First-principles data

r2SCAN+rVV10 run on monoclinic PaHf2Se6 (#12) finished: ⟨V_Bader⟩(Pa) = 20.6 Å³, ⟨V_Bader⟩(Hf) = 13.3 Å³, ⟨V_Bader⟩(Se) = 33.0 Å³
r2SCAN+rVV10 run on monoclinic PdGa2I8 (#12) finished: CBM effective mass = 4.60 m_e
r2SCAN run on orthorhombic Ag2Au8Al3 (#65) finished: closest Au–Al contact distance = 2.58 angstrom, closest Ag–Au contact distance = 2.82 angstrom
r2SCAN run on orthorhombic Sr3In8Sn3 (#71) finished: shortest In–In distance = 2.85 angstrom, closest In–Sn contact distance = 3.01 angstrom, closest Sr–Sn contact distance = 3.54 angstrom, closest Sr–In contact distance = 3.62 angstrom